Calculated properties

Au3Ag2In [P-6m2], (11-20) surface, 4.4 Å film by HSE06 (remark: doubtful) => work function Φ 4.75 eV